r²SCAN run on O13Sc2Zr5 (space group R3) (remark: signs depend on the cell's orientation) finished: Pockels tensor component r13 = 0.86 pm/V, Pockels tensor component r33 = 0.38 pm/V, Pockels tensor component r51 = 0.16 pm/V, Pockels tensor component r22 = -0.16 pm/V, Pockels tensor component r11 = -0.15 pm/V, Pockels tensor component r41 = 0.03 pm/V
HSE06+SOC run on AsO5ScSr (space group C2/c), hole transport finished: Seebeck coefficient S at T = 900 K and doping concentration 1e+18 cm⁻³ = 794 μV/K, Seebeck coefficient S at T = 900 K and doping concentration 1e+19 cm⁻³ = 596 μV/K, Seebeck coefficient S at T = 900 K and doping concentration 1e+20 cm⁻³ = 397 μV/K, Seebeck coefficient S at T = 900 K and doping concentration 1e+21 cm⁻³ = 198 μV/K